{"compound": "(210)-oriented Ir surface", "space_group": "Fm-3m", "system": "miscut from (110), without reconstruction", "method": "GGA-PBEsol", "remark": "not checked against measurements", "workfunction [eV]": 5.1, "observed": "Ir (fcc, Fm-3m): work function 5 eV (single crystal, (210) face, field emission)"}